When SiBr₂Cl₂ on Si-terminated tetragonal WSi₂(112) is calculated with optB88-vdW//rev-vdW-DF2 (remark: the same calculation in rev-vdW-DF2 missed its lab check on binding energies), the harmonic-oscillator adsorption free energy at 10 Pa, 200 °C is 0.71 eV, the harmonic-oscillator adsorption free energy at 10 Pa, 300 °C is 0.96 eV and the harmonic-oscillator adsorption free energy at 10 Pa, 400 °C is 1.22 eV. We ran r2SCAN+rVV10//rev-vdW-DF2 on Rh(C₂H₄)₂(acac) adsorbed on the Rh(211) surface (acac: acetylacetonate) (remark: the same calculation in rev-vdW-DF2 missed its lab check on binding energies; the slab's lower magnetic state isn't used) and found that its harmonic-oscillator adsorption free energy at 10 Pa, 200 °C is -1.90 eV, its harmonic-oscillator adsorption free energy at 10 Pa, 300 °C is -1.58 eV and its harmonic-oscillator adsorption free energy at 10 Pa, 400 °C is -1.27 eV. We ran optB88-vdW//rev-vdW-DF2 on RuCl3 adsorbed on Ru/Si-terminated CsCl-type RuSi(110) (remark: the same calculation in rev-vdW-DF2 missed its lab check on binding energies) and found that its harmonic-oscillator adsorption free energy at 10 Pa, 200 °C is -2.74 eV, its harmonic-oscillator adsorption free energy at 10 Pa, 300 °C is -2.43 eV and its harmonic-oscillator adsorption free energy at 10 Pa, 400 °C is -2.13 eV. When CH₃CH₂CH₃ adsorbed on CoSi(100) exposing both Co and Si atoms is calculated with rev-vdW-DF2 (remark: this method missed its lab check on binding energies), the harmonic-oscillator adsorption free energy at 10 Pa, 200 °C is 0.59 eV, the harmonic-oscillator adsorption free energy at 10 Pa, 300 °C is 0.81 eV and the harmonic-oscillator adsorption free energy at 10 Pa, 400 °C is 1.02 eV. We ran optB88-vdW//rev-vdW-DF2 on Mo/N-terminated β-Mo₂N(001) with adsorbed (CH₃)₃CNH₂ (remark: the same calculation in rev-vdW-DF2 missed its lab check on binding energies) and found that its harmonic-oscillator adsorption free energy at 10 Pa, 200 °C is -0.35 eV, its harmonic-oscillator adsorption free energy at 10 Pa, 300 °C is -0.09 eV and its harmonic-oscillator adsorption free energy at 10 Pa, 400 °C is 0.17 eV. We ran r2SCAN+rVV10//rev-vdW-DF2 on SiH₄ adsorbed on C54-TiSi₂(111) with Si termination (remark: the same calculation in rev-vdW-DF2 missed its lab check on binding energies; a pose with a barely broken bond is lower; some starts fell apart, so it may be short-lived) and found that its harmonic-oscillator adsorption free energy at 10 Pa, 200 °C is 0.72 eV, its harmonic-oscillator adsorption free energy at 10 Pa, 300 °C is 0.89 eV and its harmonic-oscillator adsorption free energy at 10 Pa, 400 °C is 1.06 eV. When CH3F adsorbed on Si-terminated NbSi2(10-12) is calculated with r2SCAN+rVV10//rev-vdW-DF2 (remark: the same calculation in rev-vdW-DF2 missed its lab check on binding energies), the harmonic-oscillator adsorption free energy at 10 Pa, 200 °C is 0.75 eV, the harmonic-oscillator adsorption free energy at 10 Pa, 300 °C is 0.96 eV and the harmonic-oscillator adsorption free energy at 10 Pa, 400 °C is 1.16 eV. When Ir(CH₂CHCH₂)₃(ads) on Ir(111) is calculated with r2SCAN+rVV10//rev-vdW-DF2 (remark: the same calculation in rev-vdW-DF2 missed its lab check on binding energies), the harmonic-oscillator adsorption free energy at 10 Pa, 200 °C is -0.37 eV, the harmonic-oscillator adsorption free energy at 10 Pa, 300 °C is -0.09 eV and the harmonic-oscillator adsorption free energy at 10 Pa, 400 °C is 0.19 eV. We ran optB88-vdW//rev-vdW-DF2 on adsorbed SiH₃F on Si-terminated NiSi₂(111) (remark: the same calculation in rev-vdW-DF2 missed its lab check on binding energies) and found that its harmonic-oscillator adsorption free energy at 10 Pa, 200 °C is 0.76 eV, its harmonic-oscillator adsorption free energy at 10 Pa, 300 °C is 0.97 eV and its harmonic-oscillator adsorption free energy at 10 Pa, 400 °C is 1.17 eV. When Si₂Cl₆ on the Si-terminated IrSi(011) surface (axes b < a < c) is calculated with rev-vdW-DF2 (remark: this method missed its lab check on binding energies), the harmonic-oscillator adsorption free energy at 10 Pa, 200 °C is 0.74 eV, the harmonic-oscillator adsorption free energy at 10 Pa, 300 °C is 1.00 eV and the harmonic-oscillator adsorption free energy at 10 Pa, 400 °C is 1.25 eV. We ran rev-vdW-DF2 on Hdmap adsorbed on Cu(111) (Hdmap: 1-dimethylamino-2-propanol) (remark: this method missed its lab check on binding energies) and found that its harmonic-oscillator adsorption free energy at 10 Pa, 200 °C is 0.53 eV, its harmonic-oscillator adsorption free energy at 10 Pa, 300 °C is 0.80 eV and its harmonic-oscillator adsorption free energy at 10 Pa, 400 °C is 1.06 eV. When AlI adsorbed on Al₃Sc(111) exposing both Al and Sc atoms is calculated with rev-vdW-DF2 (remark: this method missed its lab check on binding energies), the harmonic-oscillator adsorption free energy at 10 Pa, 200 °C is -0.89 eV, the harmonic-oscillator adsorption free energy at 10 Pa, 300 °C is -0.64 eV and the harmonic-oscillator adsorption free energy at 10 Pa, 400 °C is -0.40 eV. We ran RPBE//rev-vdW-DF2 on NH₃ adsorbed on HfN(100) exposing both Hf and N atoms (remark: the same calculation in rev-vdW-DF2 missed its lab check on binding energies; the program warned about an electronic state) and found that its harmonic-oscillator adsorption free energy at 10 Pa, 200 °C is 0.50 eV, its harmonic-oscillator adsorption free energy at 10 Pa, 300 °C is 0.71 eV and its harmonic-oscillator adsorption free energy at 10 Pa, 400 °C is 0.92 eV. When the Al(CH₃CH(CH₂)CH₃)2Cl adsorbate on the (110) face of RhAl terminated by aluminum and rhodium is calculated with rev-vdW-DF2 (remark: this method missed its lab check on binding energies; an adsorbate has partly split), the harmonic-oscillator adsorption free energy at 10 Pa, 200 °C is -0.71 eV, the harmonic-oscillator adsorption free energy at 10 Pa, 300 °C is -0.41 eV and the harmonic-oscillator adsorption free energy at 10 Pa, 400 °C is -0.11 eV. When H₂ on the Si-terminated PtSi(011) surface (axes b < a < c) is calculated with rev-vdW-DF2 (remark: this method missed its lab check on binding energies), the harmonic-oscillator adsorption free energy at 10 Pa, 200 °C is 0.66 eV, the harmonic-oscillator adsorption free energy at 10 Pa, 300 °C is 0.80 eV and the harmonic-oscillator adsorption free energy at 10 Pa, 400 °C is 0.93 eV. When Zn(C2H5)F adsorbed on Ru(0001) is calculated with r2SCAN+rVV10//rev-vdW-DF2 (remark: the same calculation in rev-vdW-DF2 missed its lab check on binding energies), the harmonic-oscillator adsorption free energy at 10 Pa, 200 °C is -0.68 eV, the harmonic-oscillator adsorption free energy at 10 Pa, 300 °C is -0.44 eV and the harmonic-oscillator adsorption free energy at 10 Pa, 400 °C is -0.20 eV. When adsorbed Mo(CO)₆ on Si-terminated Mo₃Si(110) is calculated with rev-vdW-DF2 (remark: this method missed its lab check on binding energies), the harmonic-oscillator adsorption free energy at 10 Pa, 200 °C is 0.87 eV, the harmonic-oscillator adsorption free energy at 10 Pa, 300 °C is 1.12 eV and the harmonic-oscillator adsorption free energy at 10 Pa, 400 °C is 1.37 eV. We ran optB88-vdW//rev-vdW-DF2 on MoOF3 adsorbed on Mo(321) (remark: the same calculation in rev-vdW-DF2 missed its lab check on binding energies) and found that its harmonic-oscillator adsorption free energy at 10 Pa, 200 °C is -3.74 eV, its harmonic-oscillator adsorption free energy at 10 Pa, 300 °C is -3.43 eV and its harmonic-oscillator adsorption free energy at 10 Pa, 400 °C is -3.11 eV. When PH3 adsorbed on Al/Ni-terminated NiAl(110) is calculated with optB88-vdW//rev-vdW-DF2 (remark: the same calculation in rev-vdW-DF2 missed its lab check on binding energies), the harmonic-oscillator adsorption free energy at 10 Pa, 200 °C is 0.27 eV, the harmonic-oscillator adsorption free energy at 10 Pa, 300 °C is 0.50 eV and the harmonic-oscillator adsorption free energy at 10 Pa, 400 °C is 0.72 eV. We ran rev-vdW-DF2 on adsorbed CoF₂ on Si-terminated CoSi₂(111) (remark: this method missed its lab check on binding energies; some starts fell apart, so it may be short-lived) and found that its harmonic-oscillator adsorption free energy at 10 Pa, 200 °C is -1.68 eV, its harmonic-oscillator adsorption free energy at 10 Pa, 300 °C is -1.42 eV and its harmonic-oscillator adsorption free energy at 10 Pa, 400 °C is -1.17 eV. We ran RPBE//rev-vdW-DF2 on adsorbed MoCl₅ on Si-terminated Mo₅Si₃(110) (remark: the same calculation in rev-vdW-DF2 missed its lab check on binding energies) and found that its harmonic-oscillator adsorption free energy at 10 Pa, 200 °C is -0.40 eV, its harmonic-oscillator adsorption free energy at 10 Pa, 300 °C is -0.09 eV and its harmonic-oscillator adsorption free energy at 10 Pa, 400 °C is 0.21 eV. We ran rev-vdW-DF2 on adsorbed SiHCl₃ on Si-terminated TaSi₂(101̄2) (remark: this method missed its lab check on binding energies; some starts fell apart, so it may be short-lived) and found that its harmonic-oscillator adsorption free energy at 10 Pa, 200 °C is 0.79 eV, its harmonic-oscillator adsorption free energy at 10 Pa, 300 °C is 1.02 eV and its harmonic-oscillator adsorption free energy at 10 Pa, 400 °C is 1.25 eV. We ran optB88-vdW//rev-vdW-DF2 on SiCl₃N(CH₃)₂ adsorbed on NiSi(111) exposing both Ni and Si atoms (remark: the same calculation in rev-vdW-DF2 missed its lab check on binding energies) and found that its harmonic-oscillator adsorption free energy at 10 Pa, 200 °C is 0.65 eV, its harmonic-oscillator adsorption free energy at 10 Pa, 300 °C is 0.94 eV and its harmonic-oscillator adsorption free energy at 10 Pa, 400 °C is 1.23 eV. When CH3F adsorbed on Al-terminated Al3Ti(110) is calculated with rev-vdW-DF2 (remark: this method missed its lab check on binding energies), the harmonic-oscillator adsorption free energy at 10 Pa, 200 °C is 0.77 eV, the harmonic-oscillator adsorption free energy at 10 Pa, 300 °C is 0.97 eV and the harmonic-oscillator adsorption free energy at 10 Pa, 400 °C is 1.16 eV. We ran rev-vdW-DF2 on CH₃CH(CH₃)NCH₂ adsorbed on CoAl(110) exposing both Al and Co atoms (remark: this method missed its lab check on binding energies) and found that its harmonic-oscillator adsorption free energy at 10 Pa, 200 °C is -0.73 eV, its harmonic-oscillator adsorption free energy at 10 Pa, 300 °C is -0.44 eV and its harmonic-oscillator adsorption free energy at 10 Pa, 400 °C is -0.15 eV. When BCl₃(ads) on Ni(111) is calculated with r2SCAN+rVV10//rev-vdW-DF2 (remark: the same calculation in rev-vdW-DF2 missed its lab check on binding energies), the harmonic-oscillator adsorption free energy at 10 Pa, 200 °C is -0.34 eV, the harmonic-oscillator adsorption free energy at 10 Pa, 300 °C is -0.10 eV and the harmonic-oscillator adsorption free energy at 10 Pa, 400 °C is 0.13 eV. We ran optB88-vdW//rev-vdW-DF2 on CH3CH2CH2CH3 adsorbed on Al-terminated γ-TiAl(110) (remark: the same calculation in rev-vdW-DF2 missed its lab check on binding energies) and found that its harmonic-oscillator adsorption free energy at 10 Pa, 200 °C is 0.69 eV, its harmonic-oscillator adsorption free energy at 10 Pa, 300 °C is 0.91 eV and its harmonic-oscillator adsorption free energy at 10 Pa, 400 °C is 1.13 eV. When adsorbed Al(CH₃)F₂ on Al-terminated RuAl(100) is calculated with rev-vdW-DF2 (remark: this method missed its lab check on binding energies), the harmonic-oscillator adsorption free energy at 10 Pa, 200 °C is -1.04 eV, the harmonic-oscillator adsorption free energy at 10 Pa, 300 °C is -0.76 eV and the harmonic-oscillator adsorption free energy at 10 Pa, 400 °C is -0.48 eV. When Ni(tmeda)Cl2 adsorbed on Ni-terminated δ-Ni2Si(100) (axes b < a < c) (tmeda: tetramethylethylenediamine) is calculated with rev-vdW-DF2 (remark: this method missed its lab check on binding energies), the harmonic-oscillator adsorption free energy at 10 Pa, 200 °C is -1.19 eV, the harmonic-oscillator adsorption free energy at 10 Pa, 300 °C is -0.92 eV and the harmonic-oscillator adsorption free energy at 10 Pa, 400 °C is -0.64 eV. We ran r2SCAN+rVV10//rev-vdW-DF2 on SiI3N(CH3)2 adsorbed on Si-terminated ZrSi2(021) (axes c < a < b) (remark: the same calculation in rev-vdW-DF2 missed its lab check on binding energies; some starts fell apart, so it may be short-lived) and found that its harmonic-oscillator adsorption free energy at 10 Pa, 200 °C is 0.45 eV, its harmonic-oscillator adsorption free energy at 10 Pa, 300 °C is 0.74 eV and its harmonic-oscillator adsorption free energy at 10 Pa, 400 °C is 1.03 eV. When PH₃ on MnP-type RhSi(011), Si-terminated, in the b < a < c axis setting is calculated with RPBE//rev-vdW-DF2 (remark: the same calculation in rev-vdW-DF2 missed its lab check on binding energies), the harmonic-oscillator adsorption free energy at 10 Pa, 200 °C is 0.66 eV, the harmonic-oscillator adsorption free energy at 10 Pa, 300 °C is 0.90 eV and the harmonic-oscillator adsorption free energy at 10 Pa, 400 °C is 1.13 eV.